amorphous InGaZnO4 cooled from the melt at 270 K/ps, O atom (bonded to 2 Ga and 1 Zn; 3.16 Å from the defect) at an O vacancy (charge 0; the missing O was bonded to 1 In and 3 Zn; nearest metals In at 1.4 Å, Zn at 1.7 Å, Zn at 2.1 Å, Zn at 2.4 Å and Ga at 3.7 Å) / DFT-r2SCAN (remark: such values missed their lab check; a learned potential made the glass; the sign means little, as η is near 1) / C_Q (e²qQ/h) of ¹⁷O -2.43 MHz / asymmetry parameter of the nuclear quadrupole interaction 0.92